DFT results

Calculations on an O vacancy near the interface of nitrided SiO2 on 4H-SiC(11-20) (0.6 Å into the amorphous SiO2 from interface 1, at a site bonded to 2 Si) with DFT-r2SCAN (remark: one site in one model; the defect moves or rebonds away from this site; the same calculation in HSE06 missed its lab check) yield a Hubbard U of the defect level, U_eff, with q = -1 as the middle charge state of -1.24 eV.